Calculated properties

When the (010) surface of orthorhombic GaAl2P3 [Imm2, #44] (11.6 Å film) is calculated with PBE+D3(BJ), the ionization energy is 5.55 eV.

When the (11-20) surface of GeSiCSn [R3m] (7.5 Å film) is calculated with GGA-PBE, the ionization energy is 4.48 eV.

When the (110) surface of cubic lithium antimonide (Li3Sb) [Fm-3m, #225] (18.5 Å film) is calculated with GGA-PBEsol, the ionization energy is 3.94 eV. Experiment gives Li3Sb (α, Na3As type, P63/mmc) an ionisation energy of 3.9 eV (photoemissive threshold).

We ran rev-vdW-DF2 on an isolated sheet of monoclinic Ge4S2SeTe [Cm, #8] (2 layers) (remark: doubtful) and found that its ionization energy is 4.79 eV.

We ran GGA-PBE on the (010) surface of orthorhombic tantalum pentoxide (Ta2O5) [Cmmm, #65] (13.1 Å film) and found that its ionization energy is 5.60 eV.

We ran GGA-PBEsol on an isolated sheet of In2SeS and found that its ionization energy is 6.17 eV.

When an isolated sheet of 1T-platinum diselenide (1 layer) is calculated with rev-vdW-DF2, the ionization energy is 5.82 eV.

When the (001) surface of alpha-cristobalite silica (8.7 Å film) is calculated with GGA-PBE, the ionization energy is 8.09 eV. In experiments on SiO2 (amorphous), the ionisation energy is 9.4 eV.

We ran PBE+D3(BJ) on an isolated sheet of rhombohedral Sb2SSeTe [R3m, #160] (3 layers) (remark: doubtful) and found that its ionization energy is 4.75 eV.

When the (11-20) surface of trigonal GaAlN2 [P3m1, #156] (6.3 Å film) is calculated with HSE06@PBE, the ionization energy is 6.72 eV.

We ran HSE on an isolated sheet of Hf2ZrPtS8 and found that its ionization energy is 6.77 eV.

We ran HSE on an isolated sheet of tungsten ditelluride (WTe2) and found that its ionization energy is 4.92 eV.

We ran revPBE+D3(BJ) on the (11-20) surface of rhombohedral InBP2 [R3m, #160] (3.7 Å film) and found that its ionization energy is 5.32 eV.

When the (11-20) surface of rhombohedral antimony arsenide (SbAs) [R3m, #160] (10.1 Å film) is calculated with LDA, the ionization energy is 4.70 eV.

We ran HSE06@PBE on an isolated sheet of monoclinic WMo2S2Se4 [Cm, #8] (2 layers) (remark: doubtful) and found that its ionization energy is 5.23 eV.

When the (11-20) surface of wurtzite GaP [P63mc] (5.7 Å film) is calculated with RPBE+D3, the ionization energy is 5.53 eV. As measured, GaP (F-43m) has an ionisation energy of 5.86 eV.

When the (110) surface of orthorhombic SnSeS [Imma, #74] (13.5 Å film) is calculated with HSE06@PBE, the ionization energy is 6.42 eV.

When an isolated sheet of Mo3Se2S4 is calculated with RPBE, the ionization energy is 5.57 eV.

We ran PBE0@PBE on the (100) surface of tetragonal Ga3As2P [I-4m2, #119] (4.0 Å film) and found that its ionization energy is 6.05 eV.

When an isolated sheet of germanium selenide (GeSe) is calculated with LDA, the ionization energy is 4.56 eV.

When the (11-20) surface of trigonal ScGaN2 [P3m1, #156] (8.4 Å film) is calculated with GGA-PBE, the ionization energy is 4.07 eV.

When the (11-20) surface of wurtzite magnesium telluride [P63mc, #186] (6.8 Å film) is calculated with LDA, the ionization energy is 6.07 eV.

When the (11-20) surface of MgZnO2 [P3m1] (9.9 Å film) is calculated with revPBE, the ionization energy is 5.59 eV.

We ran GGA-PBEsol on the (10-10) surface of hexagonal LiBaBi [P-62m, #189] (21.8 Å film) and found that its ionization energy is 2.64 eV.

When an isolated sheet of monoclinic lithium tellurite (Li2TeO3) [C2/c, #15] (1 layer) is calculated with HSE06@PBE, the ionization energy is 6.48 eV.

When the (11-20) surface of InGaN2 [P3m1] (8.4 Å film) is calculated with GGA-PBEsol, the ionization energy is 5.46 eV.

We ran HSE on an isolated sheet of SnGeS2 and found that its ionization energy is 5.20 eV.

When the (010) surface of orthorhombic SnGe4Si [Imm2, #44] (4.1 Å film, hydrogen-capped) is calculated with GGA-PBE, the ionization energy is 4.71 eV.

When the (110) surface of NaH [Fm-3m] (8.5 Å film) is calculated with r2SCAN+D3(BJ), the ionization energy is 4.23 eV.

We ran rev-vdW-DF2 on an isolated sheet of monoclinic ZrSn2S3Se3 [Cm, #8] (2 layers) (remark: doubtful) and found that its ionization energy is 5.88 eV.

When the (110) surface of tetragonal RbInS2 [I-42d, #122] (10.4 Å film) is calculated with HSE06@PBE, the ionization energy is 5.89 eV.

When the (10-10) surface of 4H-silicon carbide (10.7 Å film, hydrogen-capped) is calculated with HSE06@PBE, the ionization energy is 5.59 eV.